| compound | symmetry | system | functional | remark | work function [eV] |
|---|---|---|---|---|---|
| HfAuZn4 | P6/mmm | (11-20) surface, 4.3 Å film | HSE | - | 4.14 |
| tetragonal SrGa6 | No. 125 | (101) surface, 9.5-Å-thick slab | GGA-PBEsol | doubtful: the cells may differ in a second way, such as a distortion that only some of them made, so their differences needn't come from the stated change | 3.80 |
| Sc3MnAl3Si2 | P-62m | (10-10) surface, 11.4 Å film | HSE | not the ground state | 3.26 |
| Ga7Al3 | C2/m | (110) surface, 11.5 Å film | GGA-PBEsol | - | 4.30 |
| rhombohedral Rh3Cu | No. 166 | (11-20) surface, 13.3-Å-thick slab | HSE | - | 4.49 |
| tetragonal YbCu2Si2 | No. 139 | (100) surface, 3.9-Å-thick slab | v2-sregTM | - | 4.05 |
| Ca2Pd4InSn | - | (10-10) film, about 8 Å thick, with Mg for the outermost Ca | HSE | - | 3.81 |
| monoclinic Pt4CuGa | No. 12 | (100) surface, 5.5-Å-thick slab | vdW-DF2 | - | 5.58 |
| BaMgAgGa | R3m | (11-20) surface, 7.0 Å film | GGA-PBEsol | - | 3.45 |
| trigonal Cu2SnP2 | No. 164 | (10-11) surface, 11.8-Å-thick slab | LDA | - | 4.85 |
| rhombohedral CsCrTe2 | No. 166 | (11-20) surface, 8.3-Å-thick slab | LDA | - | 3.37 |
| orthorhombic AgCu2AuSn2 | No. 63 | (010) surface, 12.6-Å-thick slab | GGA-PBEsol | - | 4.45 |
| tetragonal BaIrPtGa2 | No. 129 | (100) surface, 8.7-Å-thick slab | r²SCAN-L | - | 3.36 |
| orthorhombic Pd4Au3 | No. 71 | (010) surface, 7.9-Å-thick slab | GGA-PBEsol | - | 5.31 |
| Y3PTe2 | - | (10-10) film, about 11 Å thick (on the ordered crystal's own axes) | GGA-PBEsol | - | 3.37 |
| LaGa2Si2 | P-3m1 | (10-11) surface, 13.0 Å film | rev-vdW-DF2 | - | 3.93 |
| rhombohedral Sr4S3 | No. 166 | (10-11) surface, 7.3-Å-thick slab | MS0 | - | 3.34 |
| hexagonal Y6RuSb2 | No. 189 | (10-10) surface, 7.0-Å-thick slab | GGA-PBEsol | - | 3.08 |
| AgZn4 | C2/m | (110) surface, 10.5 Å film | HLE17 | - | 4.64 |
| cubic Ba2Au | No. 227 | (110) surface, 11.6-Å-thick slab | GGA-PBEsol | - | 2.48 |
| monoclinic Pd8Zn2Sb | No. 12 | (110) surface, 7.7-Å-thick slab | optPBE-vdW | - | 4.74 |
| CoNi2Zn | I4/mmm | (100) surface, 3.5 Å film | SOGGA | - | 4.65 |
| tetragonal RuIr2Co | No. 123 | (110) surface, 7.5-Å-thick slab | LDA | - | 5.55 |
| Rb2LaOsO6 | Fm-3m | (110) surface, 9.0 Å film | optB88-vdW | - | 3.82 |
| ScNiAl4 | P21/m | (110) surface, 11.4 Å film | HSE | - | 4.09 |
| rhombohedral RhPt2Zn | No. 166 | (11-20) surface, 9.6-Å-thick slab | r²SCAN | - | 4.74 |
| Rb2K2BeAs2 | - | (11-20) surface slab, approximately 8 Å thick, indexed in the ordered unit cell, with Zn on the outermost Be sites | LDA | - | 2.95 |
| rhombohedral Sc2AsSe | No. 166 | (11-20) surface, 5.7-Å-thick slab | GGA-PBEsol | - | 3.68 |
| B11 TiAg | P4/nmm | (101) surface, 8.1 Å film | HSE | - | 4.09 |
| MgRuGa | I4mm | (110) surface, 13.5 Å film | HSEsol+SOC | - | 4.27 |
| tetragonal VIr3In2 | No. 123 | (110) surface, 8.2-Å-thick slab | GGA-PBEsol | - | 4.68 |
| hexagonal Y3ZnGa3Ge2 | No. 189 | (10-10) surface, 18.3-Å-thick slab | r²SCAN | - | 3.00 |